Calculated properties

NiGeSi (space group F-43m), (110) surface, no spin | RPBE | work function 4.50 eV
Ga1 Pd3 Sc2 (space group No. 164), (10-10) surface plane | r2SCAN meta-GGA | work function 3.88 eV